Computed values

According to DFT (PBEsol), a Hf dopant on a Ni site in wolframite-type NiMoO$_{4}$ (sublattice concentration 1/4) (remark: not the ground state) has a substitution energy E$_{sub}$ of -6.70 eV.